Compound	Symmetry	Theory	Remark	Mixing energy relative to WMo3 and WTa3 in the Fm-3m structure [meV atom⁻¹]
W3Ta4Mo5	Imm2, orthorhombic	rev-vdW-DF2	doubtful: it includes the strain energy of another functional's geometry	-106.6